First-principles data

| Compound | Space group | Method | Hole mass (harmonic mean over directions) [m_e] |
|---|---|---|---|
| Ag2 Fr1 Rb1 Te2 | P-3m1 | MVS | 0.287 |